Simulation summary

Within r²SCAN+rVV10, Ca$_2$Ag [I4/mcm, no. 140] is found to have a DOS near E$_F$ (about ±0.4 eV) of 0.728 states/eV per atom. Within r2SCAN, CrAu$_5$ [Cmmm, no. 65] (-0.75% biaxial strain parallel to (001)) is found to have a DOS near E$_F$ (about ±0.4 eV) of 0.312 states/eV per atom, a Γ-point frequency of the computational cell's topmost phonon branch of 184.4 cm^-1 and a maximum local spin moment of 3.954 μB. ordered Ta$_{0.5}$Nb$_{0.5}$Cr$_2$C$_2$N [Imm2, no. 44] was studied in PBEsol, where its DOS near E$_F$ (about ±0.4 eV) equals 0.361 states/eV per atom, its modulus of rigidity (Hill average) equals 230.6 GPa, its VRH-averaged elastic modulus E equals 565.8 GPa, its Γ-point frequency of the computational cell's topmost phonon branch equals 699.1 cm^-1, its ΔH$_{mix}$ relative to NbCr$_2$C$_2$N (Amm2) and TaCr$_2$C$_2$N (Amm2) equals 0.267 meV per atom and its Hill-averaged Poisson ratio equals 0.227. Within vdW-DF3-opt2, Ca2Pt3Cu [R-3m] is found to have a DOS near E$_F$ (about ±0.4 eV) of 0.492 states/eV per atom. Within r2SCAN, CuGe$_2$P$_3$ [Cm, no. 8] is found to have a DOS near E$_F$ (about ±0.4 eV) of 0.075 states/eV per atom. AgCuTl$_2$Se$_4$ [I-42m, no. 121] was studied in TASK, where its DOS near E$_F$ (about ±0.4 eV) equals 0.185 states/eV per atom. BaPbW2O6 [Fm-3m] was studied in r²SCAN+rVV10, where its DOS near E$_F$ (about ±0.4 eV) equals 0.366 states/eV per atom. Mo2HfWS8 [P-6m2, hexagonal] (in the unit cell of WTiMo2S8) was studied in rev-vdW-DF2, where its DOS near E$_F$ (about ±0.4 eV) equals 0.105 states/eV per atom. Sn$_2$Se$_3$ (tin sesquiselenide) [C2/m, no. 12] was studied in vdW-DF-cx, where its DOS near E$_F$ (about ±0.4 eV) equals 0.432 states/eV per atom. LiIn$_3$Mn$_4$Sn$_4$ [I4mm, no. 107] was studied in rev-vdW-DF2, where its DOS near E$_F$ (about ±0.4 eV) equals 0.648 states/eV per atom, its spin polarization P close to the Fermi level equals -31.34 % and its maximum local spin moment equals 3.311 μB. ordered In$_{0.5}$Ga$_{1.5}$AsN [Pm, no. 6] was studied in PBEsol, where its DOS near E$_F$ (about ±0.4 eV) equals 0.114 states/eV per atom, its Γ-point frequency of the computational cell's topmost phonon branch equals 544.3 cm^-1 and its ΔH$_{mix}$ relative to InGa$_3$As$_4$ (Pm) and InGa$_3$N$_4$ (Pm) equals 207.9 meV per atom. NiCuAg3 [Cm] was studied in LDA, where its DOS near E$_F$ (about ±0.4 eV) equals 0.587 states/eV per atom.